orthorhombic lanthanum orthotantalate, shear strain of +2.25% between the [001] and [100] directions by DFT-r2SCAN → total energy per atom referenced to zero strain 2.264 meV per atom, shear stress component 2.347 GPa
C8H7ClO2Ru [P-1], (001) in-plane biaxial strain of +3%, no out-of-plane cell relaxation by DFT (LDA) → calculated smallest direct gap 2.581 eV